With r²SCAN, we obtain for marcasite-type osmium diphosphide an ω_LO,max of 421 1/cm.

With r²SCAN, we obtain for orthorhombic YMgInS4 [Imma] an ω_LO,max of 380 1/cm.